Ba₅FGe₄H₅Pd₂Rh₂ (I4̄m2) / r2SCAN / bulk modulus 48 GPa
NbSbO4 (Pna21) / HSE06 / energy of formation -2.15 eV per atom
AgZn₃(101̄7) slab (R3̄m) / r2SCAN / work function 4.42 eV
Cr₂Ge₂Ni₂O₉ (P3̄c1) / r2SCAN+U / net moment 0.00 μB per atom